LAK on r²SCAN geometries gives an O atom (bonded to 1 In, 2 Ga and 1 Zn; 2.77 Å from the defect) at an O vacancy holding two H (charge 0; as two H on metals; the missing O was bonded to 3 Ga; nearest metals Ga at 1.6 Å, Ga at 2.1 Å, Ga at 2.8 Å, Ga at 2.9 Å and Zn at 3.3 Å) in InGaZnO₄ (amorphous, quench rate = 3 K/ps) (remark: such values missed their lab check; a learned potential made the glass; includes a lasting rearrangement of the glass; the sign means little, as η is near 1) a ¹⁷O quadrupole coupling constant (C_Q) of 2.62 MHz. r2SCAN predicts that an O atom (bonded to 3 Ga; 2.69 Å from the defect) at an O vacancy (charge +2; the missing O was bonded to 4 Ga; nearest metals Ga at 2.1 Å, Ga at 2.2 Å, Ga at 2.3 Å, Ga at 2.4 Å and Ga at 3.3 Å) in amorphous Ga2O3 (remark: such values missed their lab check; a learned potential made the glass) has a ¹⁷O quadrupole coupling constant (C_Q) of 6.48 MHz and an asymmetry parameter η of the electric field gradient tensor of 0.07. LAK on r²SCAN geometries predicts that an O atom (bonded to 3 Ga; 3.74 Å from the defect) at interstitial H (charge -1; as a hydroxyl; nearest metals Ga at 2.4 Å, Zn at 2.6 Å, In at 3.0 Å, Ga at 3.1 Å and Zn at 3.3 Å) in amorphous phase of In-Ga-Zn-O with 1:3:2 cation stoichiometry (remark: such values missed their lab check; a learned potential made the glass; metals trap two of the electrons, and in HSE06 such forms are almost never as stable as charge +1; includes a lasting rearrangement of the glass) has a ¹⁷O quadrupole coupling constant (C_Q) of 4.97 MHz. r2SCAN predicts that an O atom (bonded to 1 In and 3 Zn; 3.79 Å from the defect) at an O vacancy holding one H (charge -1; as H on metal; the missing O was bonded to 4 Zn; nearest metals Zn at 1.1 Å, Zn at 1.6 Å, Zn at 2.2 Å, Zn at 3.2 Å and Zn at 3.3 Å) in amorphous phase of In-Ga-Zn-O with 1:1:4 cation stoichiometry (remark: such values missed their lab check; a learned potential made the glass; metals trap two of the electrons, and in HSE06 such forms are almost never as stable as charge +1; includes a lasting rearrangement of the glass) has a ¹⁷O quadrupole coupling constant (C_Q) of -1.24 MHz and an asymmetry parameter η of the electric field gradient tensor of 0.52. HSE06 on r²SCAN geometries predicts that an O atom (bonded to 3 In and 1 Ga; 3.62 Å from the defect) at an O vacancy holding one H (charge +1; as H on metal; the missing O was bonded to 3 In; nearest metals In at 2.0 Å, In at 2.3 Å, In at 2.5 Å, Zn at 3.6 Å and In at 3.7 Å) in amorphous In-Ga-Zn oxide (In:Ga:Zn = 3:1:2) (remark: such values missed their lab check; a learned potential made the glass) has a ¹⁷O quadrupole coupling constant (C_Q) of 3.27 MHz. r2SCAN predicts that an O atom (neighbours Zn at 2.04 Å (which has 4 O), In at 2.06 Å (5 O), In at 2.25 Å (5 O), Zn at 2.27 Å (4 O); 2.63 Å from the defect) at interstitial H (charge -1; as H on metal; nearest metals Ga at 1.7 Å, Zn at 1.7 Å, In at 3.0 Å, Ga at 3.0 Å and In at 3.2 Å) in amorphous In-Ga-Zn oxide (In:Ga:Zn = 2:2:1) (remark: such values missed their lab check; a learned potential made the glass; usually not the lowest form at this charge; includes a lasting rearrangement of the glass) has a ¹⁷O quadrupole coupling constant (C_Q) of 2.77 MHz and an asymmetry parameter η of the electric field gradient tensor of 0.84. HSE06 on r²SCAN geometries gives an O atom (bonded to 2 Ga and 1 Zn; 3.14 Å from the defect) at an O vacancy (charge 0; the missing O was bonded to 3 Ga; nearest metals Ga at 1.5 Å, Ga at 1.9 Å, Ga at 2.5 Å, Ga at 3.1 Å and Ga at 3.5 Å) in a-GaZnO (Ga:Zn = 5:1) (remark: such values missed their lab check; a learned potential made the glass) a ¹⁷O quadrupole coupling constant (C_Q) of 2.16 MHz. LAK on r²SCAN geometries predicts that an O atom (bonded to 4 In; 3.41 Å from the defect) at interstitial H (charge -1; as H on metal; nearest metals In at 1.9 Å, In at 2.1 Å, In at 3.6 Å, In at 3.7 Å and In at 3.8 Å) in a-InZnO (In:Zn = 2:1) (remark: such values missed their lab check; a learned potential made the glass; usually not the lowest form at this charge) has a ¹⁷O quadrupole coupling constant (C_Q) of 2.25 MHz.